PET-OMat-S (machine-learned potential) predicts that orthorhombic Na2PbI4 (Imma) has a polycrystalline shear modulus in the Voigt-Reuss-Hill approximation of 8.97 GPa, a Young's modulus E in the Hill approximation of 22.37 GPa, a ν_VRH of 0.246, a polycrystalline longitudinal sound velocity of 2.424 km/s, a v_t (polycrystal) of 1.407 km/s and a Debye temperature from elastic constants of 136.1 K.